DFT results

## Mo((CH3)3CN)(N(CH3)2)2 adsorbed on Si-terminated hexagonal MoSi2(10-11)
optB88-vdW//rev-vdW-DF2 results
remark: the same calculation in rev-vdW-DF2 missed its lab check
formation energy taking Mo(s), CH₄(g), NH₃(g) and H₂(g) as the reference states: 4.75 eV

## NH₂ on Al-terminated γ-TiAl(110)
optB88-vdW//rev-vdW-DF2 results
remark: the same calculation in rev-vdW-DF2 missed its lab check
formation energy w.r.t. NH₃(g) + H₂(g): -1.07 eV

## atomic Ir adsorbed on Ir(211)
rev-vdW-DF2 results
remark: this method missed its lab check
formation energy referenced to solid Ir: 0.52 eV

## Cl_O in a-InGaZnO₄, original site bonds O–Ga 1.82 Å, O–Zn 2.01 Å, O–In 2.11 Å, EF = E_CBM, chemical potentials from ½Cl₂ and ½O₂
r²SCAN results
remark: a learned potential made the glass; not checked against measurements; one site in one model
formation energy in charge state +1: 1.57 eV

## PF₂ adsorbed at the Ru/Si-terminated (110) face of CsCl-type RuSi
optB88-vdW//rev-vdW-DF2 results
remark: the same calculation in rev-vdW-DF2 missed its lab check
ΔE_form with HF, PH₃ and H₂ gases as the energy reference: -2.15 eV

## B adatom on the Mo(110) surface with an initial F areal density of 10.7 nm⁻², supercell area of 1.12 nm²
RPBE//rev-vdW-DF2 results
remark: the same calculation in rev-vdW-DF2 missed its lab check on clean surfaces; the layer has a lower arrangement that the search missed
formation energy w.r.t. BH₃(g) + H₂(g): -0.36 eV
change in adsorbate binding energy from the clean surface (positive = weakened, negative = strengthened): 0.41 eV

## amorphous indium gallium zinc oxide (In:Ga:Zn = 1:4:1 in atomic ratio) with interstitial oxygen, averaged over sites, Fermi level at EC, chemical potential from ½O₂
DD-PBE0 results
remark: a learned potential made the glass; not checked against measurements, and a related check on crystals missed
formation energy in charge state 0: 0.90 eV
formation energy in charge state -2: -2.68 eV

## CHCHCH(O)CHCCC adsorbed on Ru(10-11)
rev-vdW-DF2 results
remark: this method missed its lab check
ΔE_form with CH₄, H₂O and H₂ gases as the energy reference: 6.86 eV

## interstitial O₂ in amorphous Ga-Zn-O (Ga:Zn = 2:1), void-adjacent site where it sits as triplet O₂ in charge state 0, neither O bonded to a metal, EF at the CBM, relative to O₂ gas
DD-PBE0 results
remark: a learned potential made the glass; not checked against measurements, and a related check on crystals missed; without dispersion; one site in one model
formation energy in charge state 0: 0.38 eV
formation energy in charge state -1: -0.72 eV
formation energy in charge state -2: -1.98 eV

## substitutional Cl on the O site in amorphous In-Ga-O (In:Ga = 2:1), at an O site with original bond lengths of 1.85 and 1.87 Å (Ga–O) and 2.30 Å (In–O), EF at the CBM, relative to ½Cl₂ and ½O₂
HISS results
remark: a learned potential made the glass; not checked against measurements; one site in one model; may include the glass's own relaxation
formation energy in charge state +1: 1.69 eV

## substitutional F on the O site in amorphous Ga-Zn-O (Ga:Zn = 5:1), O site, pre-defect bonds to Ga of 1.85/1.86/1.96 Å, EF = EC, vs. ½F₂ and ½O₂
HISS results
remark: a learned potential made the glass; not checked against measurements; one site in one model; may include the glass's own relaxation
formation energy in charge state +1: 0.73 eV
formation energy in charge state -1: 0.38 eV

## CCCHCC on the Al/Ni-terminated (110) surface of NiAl
RPBE//rev-vdW-DF2 results
remark: the same calculation in rev-vdW-DF2 missed its lab check
formation energy w.r.t. CH₄(g) + H₂(g): 9.96 eV

## silicon substituting for hafnium near the interface of amorphous HfO₂ on amorphous InGaZnO₄, 2.5 Å into the amorphous HfO2 from interface 2, at a site bonded to 6 O, Fermi level at the VBM of amorphous InGaZnO4, against Si and hcp Hf
HISS results
remark: one site in one model; includes a wider rearrangement of the stack; a hybrid's energy for a metal is a doubtful reference; not checked against measurements
defect formation energy in charge state +2: -1.59 eV
defect formation energy in charge state +1: 0.99 eV
defect formation energy in charge state 0: 2.26 eV

## missing oxygen atom in amorphous In-Ga-Zn oxide with In, Ga and Zn in the atomic ratio 10:1:1, mean over 7 sites with 4 In around the O site, Fermi level at the conduction band minimum, against ½O2
HSE results
remark: a learned potential made the glass; not checked against measurements; some of its traps are shallow in r2SCAN, and may ionise in a larger cell
formation energy in charge state 0: 3.16 eV

## interstitial O in amorphous In-Ga-Zn oxide (In:Ga:Zn = 1:1:4), at a site where it rests at charge 0 as a peroxide ion, with O bonded to Zn at 2.03 Å, Zn at 2.10 Å, Zn at 2.11 Å, and O bonded to Zn at 1.96 Å, In at 2.26 Å, Fermi level at the conduction band minimum, against ½O2
HSE results
remark: a learned potential made the glass; not checked against measurements, and a related check on crystals missed; a single hole may be bound too weakly; one site in one model
formation energy in charge state -1: 0.38 eV

## CH₃C(CH₃)NC(ads) on (Ni,Si)-terminated NiSi(111) (Si precoverage = 13.0 atoms/nm²), supercell area of 1.16 nm²
rev-vdW-DF2 results
remark: this method missed its lab check on clean surfaces
ΔE_form with CH₄, NH₃ and H₂ gases as the energy reference: 4.33 eV
change in adsorbate binding energy from the clean surface (positive = weakened, negative = strengthened): 0.70 eV

## Si(ads) on Rh(211)
optB88-vdW//rev-vdW-DF2 results
remark: the same calculation in rev-vdW-DF2 missed its lab check
formation energy w.r.t. SiH₄(g) + H₂(g): -2.29 eV

## SiClF on the Co/Si-terminated (110) surface of CoSi₂
r²SCAN+rVV10//rev-vdW-DF2 results
remark: the same calculation in rev-vdW-DF2 missed its lab check
E_f (vs. HF(g), SiH₄(g), HCl(g), H₂(g)): -2.92 eV

## substitutional F on the O site in amorphous In-Zn-O (In:Zn = 1:3), n-type limit (EF at the CBM), ½F₂ and ½O₂ reservoirs, O site with pre-defect bonds In–O 2.08, 2.11, 2.35 Å and Zn–O 2.15 Å
HSE06 (relaxed in HSE06) results
remark: a learned potential made the glass; not checked against measurements; one site in one model
formation energy in charge state +1: -1.38 eV
formation energy in charge state -1: 2.10 eV

## amorphous indium gallium zinc oxide (In:Ga:Zn = 3:1:1 in atomic ratio) with interstitial oxygen, site hosting a peroxo group at defect charge 0, one O neighboring Ga at 2.08 Å and In at 2.11 Å, its partner three In at 2.18, 2.24 and 2.43 Å, Fermi level at the bottom of the conduction band, with respect to 1/2 O₂
r²SCAN results
remark: a learned potential made the glass; not checked against measurements, and a related check on crystals missed; one site in one model
formation energy in charge state 0: 0.85 eV
formation energy in charge state -2: -0.65 eV

## atomic Cu adsorbed on Al-terminated θ-CuAl2(001) precovered with 21.9 Cu per nm², supercell area of 1.46 nm²
optB88-vdW//rev-vdW-DF2 results
remark: the same calculation in rev-vdW-DF2 missed its lab check on clean surfaces; the surface itself rearranges; the layer rearranges into a lower form than its reference; the layer has a lower arrangement that the search missed; the layer is metastable
formation energy referenced to solid Cu: 0.52 eV
change in adsorbate binding energy from the clean surface (positive = weakened, negative = strengthened): 0.16 eV

## CH₃CH₂CH₂C on the Al/Sc-terminated (111) surface of Al₃Sc
optB88-vdW//rev-vdW-DF2 results
remark: the same calculation in rev-vdW-DF2 missed its lab check
formation energy w.r.t. CH₄(g) + H₂(g): 2.96 eV

## O-vacancy defect near the interface between HfO₂ and Si(001), 3.2 Å into the amorphous HfO2 from interface 2, the lower (001) face of Si against HfO2, at a site bonded to 3 Hf, Fermi level at the VBM of Si, against O2 molecules
r²SCAN results
remark: one site in one model; not checked against measurements
defect formation energy in charge state +1: 6.03 eV
defect formation energy in charge state 0: 6.91 eV

## SiCl adsorbed on Si-terminated NiSi2(111)
r²SCAN+rVV10//rev-vdW-DF2 results
remark: the same calculation in rev-vdW-DF2 missed its lab check
ΔE_form with SiH₄, HCl and H₂ gases as the energy reference: -0.80 eV

## Mo(NH)(PF3)3 adsorbed on Mo/N-terminated β-Mo2N(001)
r²SCAN+rVV10//rev-vdW-DF2 results
remark: the same calculation in rev-vdW-DF2 missed its lab check; some starts fell apart, so it may be short-lived
ΔE_form, energy zero set by solid Mo and HF, PH₃, NH₃ and H₂ gases: -9.05 eV

## acac adsorbed on Sc/Si-terminated ScSi(010) (axes c < a < b), acac: acetylacetonate
r²SCAN+rVV10//rev-vdW-DF2 results
remark: the same calculation in rev-vdW-DF2 missed its lab check; the program warned about an electronic state
ΔE_form with CH₄, H₂O and H₂ gases as the energy reference: 2.74 eV

## C vacancy near the interface of SiO2 on 4H-SiC(11-20), 5.3 Å into the 4H-SiC from interface 2, at a site bonded to 4 Si, Fermi level at the VBM of 4H-SiC, against graphite
r²SCAN results
remark: one site in one model; not checked against measurements
defect formation energy in charge state +2: 2.35 eV
defect formation energy in charge state +1: 3.47 eV
defect formation energy in charge state 0: 4.79 eV
defect formation energy in charge state -1: 7.12 eV
defect formation energy in charge state -2: 9.50 eV

## interstitial Cl in amorphous In-Ga-Zn oxide (In:Ga:Zn = 2:1:1), at a site where it rests at charge -1 as a chloride ion, with Cl bonded to Zn at 2.34 Å, Zn at 2.37 Å, Ga at 2.69 Å, Fermi level at the conduction band minimum, against ½Cl2
DD-PBE0 results
remark: a learned potential made the glass; not checked against measurements; one site in one model
formation energy in charge state -1: -0.80 eV

## SiBrN(CH₃)₂* on Si-terminated C54-TiSi₂(111)
rev-vdW-DF2 results
remark: this method missed its lab check
E_f vs. CH₄(g), NH₃(g), SiH₄(g), HBr(g) and H₂(g): -0.26 eV

## CCHCHC/Ni(111) adsorption system
r²SCAN+rVV10//rev-vdW-DF2 results
remark: the same calculation in rev-vdW-DF2 missed its lab check
formation energy w.r.t. CH₄(g) + H₂(g): 5.40 eV

## surface-bound Hf(N(CH₃)₂)2 on HfN (100), Hf/N-terminated
rev-vdW-DF2 results
remark: this method missed its lab check; the program warned about an electronic state
formation energy taking Hf(s), CH₄(g), NH₃(g) and H₂(g) as the reference states: 1.30 eV

## interstitial N₂ molecule in a-InGaZnO of composition In:Ga:Zn = 2:1:3, at a site beside a void where it rests at charge 0 as an N2 molecule, with N bonded to Zn at 2.48 Å, and N bonded to Zn at 2.41 Å, Fermi level at the conduction band minimum, against N2 gas
r²SCAN results
remark: a learned potential made the glass; not checked against measurements; without dispersion; one site in one model
formation energy in charge state 0: 1.07 eV